DFT (PBEsol) predicts that rhodplumsite (Rh3Pb2S2) (biaxially strained by -2% in the (0001) plane) has an electronic DOS in a window of about ±0.2 eV centered on the Fermi energy of 0.475 states/eV per atom, a strain-induced change in total energy of 10.34 meV atom⁻¹ and an avg. in-plane stress (+ = tension) of -4.685 GPa.
r2SCAN meta-GGA predicts that TiMoN2 [P-3m1, trigonal] has an electronic DOS in a window of about ±0.2 eV centered on the Fermi energy of 0.297 states/eV per atom and an average electron speed at the Fermi level of 3.741 10⁵ m/s.
DFT (PBE) gives CoPdNi2Ge4 [Pm, monoclinic] (-1.5% uniaxial strain parallel to [100]) an electronic DOS in a window of about ±0.2 eV centered on the Fermi energy of 0.326 states/eV per atom.
LAK predicts that CrNiAs [P-62m, hexagonal] (remark: doubtful) has an electronic DOS in a window of about ±0.2 eV centered on the Fermi energy of 0.246 states/eV per atom and a spin polarisation near the Fermi level of 2.70 %.
DFT (PBEsol) predicts that a sheet of HfSeTe (on the lattice of VSeTe) has an electronic DOS in a window of about ±0.2 eV centered on the Fermi energy of 0.881 states/eV per atom.
r2SCAN meta-GGA gives CaF2-type CoSi2 (biaxially strained by -2.25% in the (111) plane) an electronic DOS in a window of about ±0.2 eV centered on the Fermi energy of 0.316 states/eV per atom, an average electron speed at the Fermi level of 7.888 10⁵ m/s, a strain-induced change in total energy of 14.61 meV atom⁻¹ and an avg. in-plane stress (+ = tension) of -8.434 GPa.
DFT (PBEsol) gives HfTa2Nb2N5 [R-3m, rhombohedral] an electronic DOS in a window of about ±0.2 eV centered on the Fermi energy of 0.405 states/eV per atom.
DFT (PBEsol) predicts that SnSb [P-6m2, hexagonal] has an electronic DOS in a window of about ±0.2 eV centered on the Fermi energy of 0.534 states/eV per atom.
LAK gives Pd6Ge2Si [P-62m] (+3.6% biaxial strain in the (0001) plane) an electronic DOS in a window of about ±0.2 eV centered on the Fermi energy of 0.249 states/eV per atom.
vdW-DF-cx gives FeTaP2I2 [P-6m2, hexagonal] (biaxially strained by -0.8% in the (0001) plane) an electronic DOS in a window of about ±0.2 eV centered on the Fermi energy of 0.595 states/eV per atom, a spin polarisation near the Fermi level of -22.51 % and a largest local spin magnetic moment μ_spin of 1.128 Bohr magnetons.
DFT (PBEsol) predicts that Ni2AuInSb [P3m1, trigonal] has an electronic DOS in a window of about ±0.2 eV centered on the Fermi energy of 0.400 states/eV per atom.
DFT (PBE) gives ZrSeTe [P-6m2, hexagonal] (in the MoSeTe lattice) an electronic DOS in a window of about ±0.2 eV centered on the Fermi energy of 0.751 states/eV per atom.
PW91 gives Ni2WSn [Fm-3m, cubic] (in the Ni2MnSn lattice) an electronic DOS in a window of about ±0.2 eV centered on the Fermi energy of 1.056 states/eV per atom, an average electron speed at the Fermi level of 2.852 10⁵ m/s and a largest local spin magnetic moment μ_spin of 0.000 Bohr magnetons.
r2SCAN meta-GGA gives Mo3Al5 [P4/mmm] (+4.5% shear strain between [110] and [001]) an electronic DOS in a window of about ±0.2 eV centered on the Fermi energy of 0.603 states/eV per atom, a strain-induced change in total energy of 8.670 meV atom⁻¹ and a shear stress of 4.057 GPa.
DFT (PBEsol) gives AgCuAl2 [P-6m2, hexagonal] an electronic DOS in a window of about ±0.2 eV centered on the Fermi energy of 0.253 states/eV per atom.
AM05 gives K3CoF6 [Fm-3m] an electronic DOS in a window of about ±0.2 eV centered on the Fermi energy of 0.755 states/eV per atom, a spin polarisation near the Fermi level of -99.97 % and a largest local spin magnetic moment μ_spin of 3.095 Bohr magnetons.
PBEsol+SOC predicts that simple cubic Se has an electronic DOS in a window of about ±0.2 eV centered on the Fermi energy of 0.464 states/eV per atom and an average electron speed at the Fermi level of 16.20 10⁵ m/s.
DFT (PBEsol) gives gray antimony (Sb) (pressurized to 1 GPa) (remark: doubtful) an electronic DOS in a window of about ±0.2 eV centered on the Fermi energy of 0.084 states/eV per atom.
DFT-LDA predicts that C15 NbCr2 has an electronic DOS in a window of about ±0.2 eV centered on the Fermi energy of 1.118 states/eV per atom.
PW91 gives CaYAl8 [Cmmm, orthorhombic] (-1.2% uniaxial strain parallel to [010]) an electronic DOS in a window of about ±0.2 eV centered on the Fermi energy of 0.551 states/eV per atom.
DFT (PBEsol) predicts that CoRuNi2Ge4 [Pm, monoclinic] (+2.4% axial strain along [010] at fixed cross-section) has an electronic DOS in a window of about ±0.2 eV centered on the Fermi energy of 0.393 states/eV per atom, a strain-induced change in total energy of 4.115 meV atom⁻¹ and an applied uniaxial stress (σ > 0 for tension) of 4.221 GPa.
DFT (PBE) predicts that Ir2NiCuAl4 [Cmmm, orthorhombic] (+1.2% uniaxial strain parallel to [010]) has an electronic DOS in a window of about ±0.2 eV centered on the Fermi energy of 0.329 states/eV per atom, a strain-induced change in total energy of 0.690 meV atom⁻¹ and an applied uniaxial stress (σ > 0 for tension) of 1.211 GPa.
DFT (PBEsol) gives ordered Ga0.5Al0.5BSb2 [Pmm2, orthorhombic] an electronic DOS in a window of about ±0.2 eV centered on the Fermi energy of 0.296 states/eV per atom.
LAK gives TaMo3N4 [P-3m1, trigonal] (in the VMo3N4 lattice) an electronic DOS in a window of about ±0.2 eV centered on the Fermi energy of 0.344 states/eV per atom.
rev-vdW-DF2 gives SnSiTe [P4/nmm] (+2.4% biaxial strain in the (001) plane) an electronic DOS in a window of about ±0.2 eV centered on the Fermi energy of 0.465 states/eV per atom and an avg. in-plane stress (+ = tension) of 2.265 GPa.
DFT (PBEsol) predicts that Cd2SSe [P4/mmm] (at 2 GPa) (remark: doubtful) has an electronic DOS in a window of about ±0.2 eV centered on the Fermi energy of 0.117 states/eV per atom.
DFT (PBEsol) predicts that Si5C3 [Pm, monoclinic] (pressurized to 12 GPa) has an electronic DOS in a window of about ±0.2 eV centered on the Fermi energy of 0.229 states/eV per atom.
PW91 predicts that Ti3Ni3GeSi2 [P-62m] (at 12 GPa) has an electronic DOS in a window of about ±0.2 eV centered on the Fermi energy of 0.591 states/eV per atom.
r2SCAN meta-GGA gives Sr2TaSnO6 [P4/mmm, tetragonal] (pressurized to 2.5 GPa) an electronic DOS in a window of about ±0.2 eV centered on the Fermi energy of 0.200 states/eV per atom.
r2SCAN+SOC predicts that ordered Hf0.5Ti0.5N [P-6m2, hexagonal] has an electronic DOS in a window of about ±0.2 eV centered on the Fermi energy of 0.273 states/eV per atom.
DFT (PBEsol) gives Pd5InAs [P4/mmm, tetragonal] (biaxially strained by -3% in the (001) plane) an electronic DOS in a window of about ±0.2 eV centered on the Fermi energy of 0.159 states/eV per atom, a strain-induced change in total energy of 25.26 meV atom⁻¹ and an avg. in-plane stress (+ = tension) of -8.622 GPa.
r2SCAN meta-GGA predicts that ordered Ta1.5Nb1.5Sb [Pmm2, orthorhombic] (remark: doubtful) has an electronic DOS in a window of about ±0.2 eV centered on the Fermi energy of 0.374 states/eV per atom.